Formula	Case	Functional	Remark	Core-level Al 2p3/2 binding energy (from the vacuum level of the adsorbate-free surface, calibrated to one measured line) [eV]
bare α-Al2O3(0001)	Al atom (bonded to O and 2 C, and to 3 O of the surface) of intact adsorbed AlMe2(OiPr), coverage 0.73 per nm²	r²SCAN ΔSCF on r²SCAN+rVV10 geometries	its lab check passed, but had no case like this; its calibration, in a metal, may not carry over; at best metastable, as a reacted form is lower	79.93